fcc metallic silver was studied in PBE+rVV10L, where its bulk modulus equals 101 GPa. In experiments on it, the bulk modulus is 103 GPa (isotropic).

Within MACE-MPA-0 (machine-learned potential), In2GaAlSe6 (indium gallium aluminum selenide) (P-6m2, no. 187) is found to have a bulk modulus of 58 GPa.